r2SCAN+rVV10 run on La2Te (I4/mmm) finished: energy above competing phases = -8 meV/atom, states at Fermi level = 0.88 per eV per atom
r²SCAN run on Zr2NbSi (zirconium niobium silicide) (No. 82) finished: energy above competing phases = 110 meV/atom, states at Fermi level = 0.60 per eV per atom
r2SCAN+rVV10 run on CsGeVO4 (P3m1) finished: energy above competing phases = 31 meV/atom
r2SCAN+rVV10 run on Na3NdBi4 intermetallic (No. 123) finished: energy above competing phases = 45 meV/atom, states at Fermi level = 0.31 per eV per atom
rev-vdW-DF2 run on BrF3Sn (No. 123) finished: energy above competing phases = 37 meV/atom
r2SCAN+rVV10 run on Cl4Ga2Te3Zn2 (No. 1) finished: energy above competing phases = 38 meV/atom
r²SCAN run on As9Mg2Si4Zn3 (No. 5) finished: energy above competing phases = 63 meV/atom, cohesive energy = 3.20 eV/atom, states at Fermi level = 0.25 per eV per atom
r2SCAN+rVV10 run on ordered SrGeSe0.25S1.75 (No. 4) finished: energy above competing phases = 37 meV/atom, cohesive energy = 4.41 eV/atom
r2SCAN+rVV10 run on KBiS2 (potassium bismuth sulfide) (No. 14) finished: energy above competing phases = 38 meV/atom
r²SCAN run on Ga3O3(BO3) (P63/m) finished: energy above competing phases = 34 meV/atom
r2SCAN+rVV10 run on BaC2N2O2 (No. 148) finished: energy above competing phases = -21 meV/atom
r²SCAN run on AsCuHfSi (No. 129) finished: energy above competing phases = 12 meV/atom, states at Fermi level = 0.15 per eV per atom
r²SCAN run on BaAgO3 (barium silver oxide) (No. 221) finished: energy above competing phases = 168 meV/atom, states at Fermi level = 0.60 per eV per atom
r2SCAN+rVV10 run on CNS2Sc (No. 11) finished: energy above competing phases = 175 meV/atom
r²SCAN run on LiSi8 (lithium silicide) (No. 25) finished: energy above competing phases = 105 meV/atom, states at Fermi level = 0.31 per eV per atom
r²SCAN run on V2Mo2Os intermetallic (No. 166) finished: energy above competing phases = 47 meV/atom, states at Fermi level = 0.58 per eV per atom